- NiSi2 on Si(001), with segregated Pd: r2SCAN with HSE06 band edges (remark: this method failed its lab check) electron barrier 0.50 eV, hole barrier 0.61 eV
- NaCl-type TbAs(100) on cubic GaN(110): r2SCAN+rVV10 shortest distance across 2.37 Å, interface dipole -0.60 eV
- vertical Bi2Te2Se/WSi2N4 heterostructure of monolayers: r2SCAN+rVV10 binding energy 16.19 meV/Å², spacing 3.529 Å, interface dipole 0.146 eV
- rhombohedral Sb(0001) on hexagonal LaSeF(0001): r2SCAN+rVV10 shortest distance across 3.18 Å, interface dipole -0.55 eV
- interface between NbIr3 and c-BN(001): r2SCAN meta-GGA interface energy 4.51 J/m²
- cubic LaSn3(111) on rhombohedral RbLaO2(0001): r2SCAN+rVV10 (remark: this method failed a lab check: work of separation) work of separation 0.27 J/m²
- GaN channel with an a-Al0.6Er0.4O1.5 dielectric: r2SCAN with hybrid band edges (remark: a learned potential made the glass; 4f levels left out) hole barrier 1.528 eV
- Hg0.1875Cd0.8125S0.5Se0.5/In0.8125Al0.1875As on In0.8125Al0.1875As(110): HSE06 + spin-orbit coupling (remark: this method failed a lab check: barrier for electrons) electron barrier from the first layer into the second 0.166 eV
- CuPd(110) in contact with Si-terminated CoSi(111): r2SCAN+rVV10 (remark: this method failed its lab check) work of separation 3.61 J/m², work of adhesion (at most twice the metal's surface energy) 3.61 J/m², contact angle 32 degrees
- interface of InxAl1−xN (x = 0.25) with InxAl1−xN (x = 0.0625) on GaN(0001): HSE06 + spin-orbit coupling electron barrier from the first layer into the second 0.873 eV, theoretical first layer's gap 3.569 eV, theoretical second layer's gap 4.718 eV
- interface between W and InGaP2(110): r2SCAN with HSE06 band edges (remark: this method failed a lab check: a barrier's change between two contacts on one III–V crystal; this method failed a lab check: a barrier's change between two nitrides or other such compounds on Si or Ge) electron barrier 0.68 eV, hole barrier 1.05 eV
- interface of Ba0.5Pb0.5Sn0.25Ti0.75O3 with BaxPb1−xSnO3 (x = 0.5) on NdScO3(001): a dielectric-dependent hybrid + spin-orbit coupling hole barrier from the first layer into the second 0.333 eV, theoretical first layer's gap 2.902 eV, theoretical second layer's gap 3.142 eV
- orthorhombic MgTe2O5(001)/tetragonal GeO2(100) heterojunction: r2SCAN+rVV10 with HSE06 band edges valence offset (film less substrate) 3.75 eV, conduction offset (film less substrate) 3.27 eV
- orthorhombic perovskite BaTiO3(100) on rhombohedral TlBiTe2(10-14): r2SCAN+rVV10 work of separation 0.57 J/m², shortest distance across 2.57 Å, interface dipole -0.14 eV
- ferroelectric orthorhombic HfO2(100) on cubic TaC(100): r2SCAN+rVV10 (remark: this method missed its lab check) static permittivity of the film along the normal 18.6
- tetragonal MoO2(001) on α-Ti2Se(100): r2SCAN+rVV10 work of separation 3.58 J/m², shortest distance across 1.93 Å, contact potential 0.87 eV
- orthorhombic YSi(010) on rutile-type IrO2(110): r2SCAN+rVV10 work of separation 3.40 J/m², shortest distance across 2.10 Å, contact potential -3.57 eV
- CoGa3 on AlN(000-1): r2SCAN meta-GGA interface energy 1.77 J/m²
- TiN(001) in contact with OsO2(110): r2SCAN+rVV10 (remark: this method failed its lab check) work of separation 3.07 J/m², work of adhesion (at most twice the metal's surface energy) 3.07 J/m²
- substitutional As on the Si site at the HfSi2(010)/Si(001) interface, areal density 1.69 × 10¹⁴ cm⁻²: HSE06 hybrid DFT (remark: the contact is strongly strained; an idealized interface; the same calculation in r2SCAN failed its lab check) segregation energy (from the interior of Si) -0.80 eV, segregation energy (from the interior of HfSi2) 0.00 eV, partition energy (inside HfSi2 less inside Si) -0.81 eV
- tetragonal Ni3P(100)/tetragonal MnO2(100): r2SCAN+rVV10 with HSE06 band edges (remark: this method failed a lab check: a barrier's change between two metals on one substrate) electron barrier 0.45 eV, hole barrier 1.33 eV
- Pm-3m CoAl(110) on P63/m AcBr3(10-11): r2SCAN+rVV10 shortest distance across 2.41 Å, interface dipole 0.10 eV
- Rh(001) in contact with Ca-terminated CaSnO3(010): r2SCAN+rVV10 (remark: this method failed a lab check: a work of adhesion's change between two substrates) work of separation 1.29 J/m², work of adhesion (at most twice the metal's surface energy) 1.29 J/m², contact angle 126 degrees
- interface between La3In and Ge(111): r2SCAN with HSE06 band edges (remark: this method failed its lab check) electron barrier 0.22 eV, hole barrier 0.43 eV
- amorphous B0.6La0.4O0.91N0.39 on monolayer WSe2: dielectric-dependent PBE0 (remark: a learned potential made the glass; this method failed its lab check) theoretical insulator gap 5.029 eV
- Pd(001) in contact with LiGaO2(010): r2SCAN+rVV10 spacing 1.92 Å
- tetragonal YSi2(001) on hexagonal MoSe2(0001): r2SCAN+rVV10 (remark: this method failed a lab check: work of separation) work of separation 0.35 J/m²
- crystalline Mo3Ta on amorphous ZrO2 with 4.5 O/nm² between them: r2SCAN with HSE06 band edges (remark: a learned potential made the glass; doubtful) hole barrier 3.924 eV
- β-In0.25Ga1.75O3/β-Al0.25Ga1.75O3 on β-In0.25Ga1.75O3(−201): a dielectric-dependent hybrid + spin-orbit coupling (remark: this method failed a lab check: barrier for holes) hole barrier from the first layer into the second 0.071 eV
- Ir(001) in contact with corundum-structured Ga2O3(11−20): r2SCAN+rVV10 spacing 1.75 Å
- interface between PdGa and GaAs(110): r2SCAN with HSE06 band edges (remark: this method failed its lab check) electron barrier 0.82 eV, hole barrier 0.41 eV
- F-43m CuCl(110) on I-42d CuGaS2(110): r2SCAN+rVV10 with dielectric-dependent hybrid r2SCAN band edges (remark: this method missed its lab check) valence offset (film less substrate) -0.42 eV, conduction offset (film less substrate) 0.34 eV